Calculated properties

PbSnS2 [P-3m1], (10-10) surface, 8.3 Å film by HSE06 (remark: doubtful: it includes the strain energy of another functional's geometry) → surface energy γ 0.27 J m-2